First-principles data

## ScPbPBr2 (P-6m2), on the lattice of ScPbPI2
LDA results
directionally averaged hole effective mass (harmonic mean): 1.270 mₑ